Calculated properties

Formula & System & Method & Remark & Result \\
\hline
low-density non-crystalline SiO2 & one H2O molecule, at the bottleneck of one simulation cell, centered 3.02 Å from the nearest atom of the unperturbed glass, shortest guest–host contact H···O 2.19 Å & transition-state theory on r2SCAN+rVV10 & not checked against measurements; the glass is a bond-switching model; what the saddle joins is unconfirmed; a lower path may be missing; the top is approximate, as no saddle converged; uncertain by an order of magnitude or more; a real film may be far more permeable & cell-specific log10 permeability (mol/(m s Pa), dilute gas, T = 200 °C) -12.0; cell-specific log10 permeability (mol/(m s Pa), dilute gas, T = 400 °C) -12.5; cell-specific log10 permeability (mol/(m s Pa), dilute gas, T = 900 °C) -12.9 \\
Si27C18O45H54 model of organosilicate glass (SiCOH) with a methyl-to-silicon ratio of 2:3 & one Kr atom & transition-state theory on r2SCAN+rVV10 & not checked against measurements; the glass is a bond-switching model; uncertain by an order of magnitude or more; a real film may be far more permeable; in some cells one of the path's saddles is unconfirmed, so the barrier may be too low & median log10 gas permeability over 5 cells (mol·m⁻¹·s⁻¹·Pa⁻¹, dilute limit, 25 °C) -18.5; median log10 gas permeability over 5 cells (mol·m⁻¹·s⁻¹·Pa⁻¹, dilute limit, 200 °C) -16.8; median log10 gas permeability over 5 cells (mol·m⁻¹·s⁻¹·Pa⁻¹, dilute limit, 400 °C) -15.9 \\